HSE06 on r²SCAN geometries gives an O atom (bonded to 1 Ga and 3 Zn at 1.95 to 2.12 Å) in reduced-density amorphous InGaZnO₄ (ρ = 5.24 g cm⁻³) (defect-free, quenched sample 8) (remark: such values missed their lab check; a learned potential made the glass) a C_Q (e²qQ/h) of ¹⁷O of -2.78 MHz.